Formula & Symmetry & Functional & Result \\
\hline
PdV2O6 & C2/c & r2SCAN meta-GGA & averaged Pd self-IFC 319 N/m; averaged V self-IFC 712 N/m; averaged O self-IFC 253 N/m \\
monoclinic AlTeS3 & P21/c & r2SCAN+rVV10 & averaged Al self-IFC 211 N/m; averaged Te self-IFC 146 N/m; averaged S self-IFC 134 N/m \\
rhombohedral zinc(II) nitrate & R-3 & r2SCAN meta-GGA & averaged Zn self-IFC 114 N/m; averaged N self-IFC 949 N/m; averaged O self-IFC 397 N/m \\
Bi2P4O13 & C2/c & r2SCAN meta-GGA & averaged Bi self-IFC 188 N/m; averaged P self-IFC 1008 N/m; averaged O self-IFC 362 N/m \\
orthorhombic NiGaS2 & I212121 & r2SCAN meta-GGA & averaged Ni self-IFC 98 N/m; averaged Ga self-IFC 166 N/m; averaged S self-IFC 169 N/m \\
monoclinic SiOF2 & P21 & r2SCAN+rVV10 & averaged Si self-IFC 850 N/m; averaged O self-IFC 440 N/m; averaged F self-IFC 240 N/m \\
ZrNiAl-type HfRuP & - & r2SCAN meta-GGA & averaged Hf self-IFC 177 N/m; averaged Ru self-IFC 186 N/m; averaged P self-IFC 199 N/m \\
monoclinic CsRb3Mg2Pb2 & Pm & r2SCAN meta-GGA & averaged Cs self-IFC 19 N/m; averaged Rb self-IFC 15 N/m; averaged Mg self-IFC 48 N/m; averaged Pb self-IFC 50 N/m \\
rhombohedral CuGaF6 & R-3 & r2SCAN meta-GGA & averaged Cu self-IFC 386 N/m; averaged Ga self-IFC 327 N/m; averaged F self-IFC 148 N/m \\
monoclinic Mn3Cr3O8 & C2/m & r2SCAN+U & averaged Mn self-IFC 218 N/m; averaged Cr self-IFC 356 N/m; averaged O self-IFC 218 N/m \\
monoclinic NaP4N7 & C2/c & r2SCAN meta-GGA & averaged Na self-IFC 42 N/m; averaged P self-IFC 795 N/m; averaged N self-IFC 482 N/m \\
trigonal SrMg2Bi2 & P-3m1 & r2SCAN+rVV10 & averaged Sr self-IFC 53 N/m; averaged Mg self-IFC 62 N/m; averaged Bi self-IFC 87 N/m \\